Simulation summary

## Cs2LiRhF6 (space group P-3m1)
r2SCAN+D3(BJ) results
E_f: -2.68 eV/atom

## trigonal Cr6 O1 (space group P-31m)
DFT-r2SCAN results
E_f: 0.16 eV/atom

## cubic In1 Ir1 Mg1 Zr1 (space group F-43m)
MS2 results
E_f: -0.52 eV/atom

## CdHg4Zn3Se8 (space group R3m)
PET-OMat-S (machine-learned potential) results
E_f: -0.41 eV/atom

## rhombohedral Ga1 Ir1 Sr1 Zn1 (space group R3m)
PET-OMat-S (machine-learned potential) results
E_f: -0.39 eV/atom

## tetragonal Ga1 Mo1 W1 (space group I4mm)
DFT (LDA) results
E_f: 0.00 eV/atom

## tetragonal Mo5 Rh2 Ta1 (space group P-4m2)
MACE-MPA-0 (machine-learned potential) results
E_f: -0.08 eV/atom

## orthorhombic B4 Sc1 V1 (space group Immm)
r2SCAN+SOC results
E_f: -0.85 eV/atom